Bi2TiScO6 in Amm2, on the lattice of Bi2TiAlO6 by PBEsol → mean NN distance 1.960 Å, mean bond length between the Sc site and its 6 nearest neighbours 1.992 Å
Na$_{4}$H$_{3}$F in No. 123, sheared by +0.75% between the [110] and [001] axes by SevenNet-l3i5 (machine-learned potential) (remark: without LO-TO splitting) → highest phonon wavenumber at q = 0 (without LO–TO splitting) 940 1/cm
GeHfN$_{2}$ in No. 166 by optB88-vdW → elastic stiffness coefficient c$_{13}$ 75.25 GPa, elastic stiffness coefficient c$_{33}$ 322.5 GPa, elastic stiffness coefficient c$_{44}$ 72.36 GPa, ν$_{H}$ 0.241, polycrystalline longitudinal elastic wave velocity v$_{l}$ 5.740 km s⁻¹, shear sound speed (polycrystalline) 3.354 km s⁻¹
RuZrBa$_{2}$O$_{6}$ in No. 225 by PBE → heat of formation -2.55 eV/atom
TiHf$_{2}$SiO$_{8}$ in No. 119, sheared by +1.2% between the [110] and [001] axes by HSE06 → computed E$_{g}$ 5.55 eV
WMoO6 in P4mm, -0.5% biaxial strain in the (001) plane by SCAN → computed E$_{g}$ 0.44 eV
Zn$_{3}$CdMg$_{2}$O$_{6}$ in No. 156 by r²SCAN+D4 → average electron effective mass 0.29 m₀
CrMoN2 in Cm by r2SCAN → DOS near E$_{F}$ (about ±0.4 eV) 0.488 states/eV per atom